First-principles data

1. Ca-Sc-Pt compound CaSc2Pt3 (space group P4/mmm): MACE-MPA-0 (machine-learned potential) heat of formation -1.15 eV per atom
2. Ti2Ta2CN (space group P-3m1): r2SCAN+SOC heat of formation -1.07 eV per atom
3. La-Ir-Ga compound LaIrGa3 (space group I4mm): r²SCAN heat of formation -0.75 eV per atom
4. Hg4MnSe2Te3 (space group Imm2): vdW-DF2 (remark: not the ground state; doubtful: it includes the strain energy of another functional's geometry) heat of formation 0.05 eV per atom
5. nickel gallium selenide NiGa2Se4 (space group P-42m): AM05 heat of formation -0.39 eV per atom
6. tin tungsten molybdenum telluride SnWMoTe6 (space group Cm): optB88-vdW heat of formation -0.03 eV per atom
7. Ti2AgB2 (space group Cmmm): HSE heat of formation -0.62 eV per atom
8. Sr-Zn-In compound Sr4ZnIn (space group P4/mmm): LDA (remark: doubtful: it includes the strain energy of another functional's geometry) heat of formation -0.21 eV per atom
9. V-Ni compound VNi (space group P2_1/m): GGA-PBEsol heat of formation -0.19 eV per atom
10. cesium gold iodide Cs3Au2I (space group Immm): GGA-PBEsol heat of formation -0.64 eV per atom
11. hafnium zirconium carbide HfZr5C (space group Cm): AM05 (remark: doubtful: it includes the strain energy of another functional's geometry) heat of formation -0.21 eV per atom
12. Al3Ga3As2Sb4 (space group P3m1): LAK (remark: doubtful: it includes the strain energy of another functional's geometry) heat of formation -0.27 eV per atom
13. TiCu2Ga (space group F-43m): SevenNet-0 (machine-learned potential) heat of formation -0.18 eV per atom
14. HfZrVN3 (space group P-6m2): r2SCAN+SOC heat of formation -1.50 eV per atom
15. Hf2TaCN2 (space group I4mm): PET-OMat-S (machine-learned potential) heat of formation -1.31 eV per atom
16. scandium indium lead chloride ScInPbCl6 (space group P312): rSCAN (remark: doubtful: it includes the strain energy of another functional's geometry) heat of formation -1.75 eV per atom
17. HfGe (space group Pnma): SCAN (remark: doubtful: it includes the strain energy of another functional's geometry) heat of formation -0.72 eV per atom
18. Y3LaO4Br2I2 (space group I4mm): r2SCAN+D3(BJ) heat of formation -3.27 eV per atom
19. cesium rubidium magnesium selenide CsRbMgSe2 (space group I-4m2): GGA-PBEsol heat of formation -0.82 eV per atom
20. AlHfBi (space group P4/nmm): LDA (remark: doubtful: it includes the strain energy of another functional's geometry) heat of formation -0.19 eV per atom
21. CaSrNCl (space group R-3m): GGA-PBEsol heat of formation -1.58 eV per atom
22. Sr4Ba2Se3Te3 (space group C2/m): vdW-DF3-opt1 heat of formation -1.96 eV per atom
23. Ag-La-Zn compound Ag2LaZn3 (space group P6/mmm): r²SCAN heat of formation -0.29 eV per atom
24. cadmium magnesium sulfide Cd2MgS3 (space group P6_3mc): GGA-PBEsol heat of formation -0.90 eV per atom